DFT results

transition-state theory on optB88-vdW//r2SCAN+rVV10 (no better than guessing on published processes) gives the initial uptake of (1-ethyl-1,4-cyclohexadiene)(ethylbenzene)ruthenium with no inhibitor on TiN(111) with a monolayer of O occupying the next N sites and an H:O ratio of 1:3 in that layer, versus amorphous SiO$_{2}$ with 4.1 OH per nm² (under 10 Pa of precursor) (remark: r2SCAN+rVV10 missed its lab check on sticking probabilities; first steps on ideal surfaces, not a film's selectivity; one patch of a glass that a learned potential made; the limits are for a further step that takes 1 s or no time; the reference surface relaxed to a lower form; the slab has a lower form; this approach missed its lab check on selectivity; uptake on SiO2 is rough; uptake on oxidised TiN is rough) a lower end of the estimated range of log10 of the oxidised TiN versus SiO$_{2}$ uptake-rate ratio at 150 °C of -5.4, a lower end of the estimated range of log10 of the oxidised TiN versus SiO$_{2}$ uptake-rate ratio at 350 °C of -6.8, a log10(r$_{ox}$-TiN/r_SiO$_{2}$) upper bound (150 °C) of 0.9 and a log10(r$_{ox}$-TiN/r_SiO$_{2}$) upper bound (350 °C) of -1.0.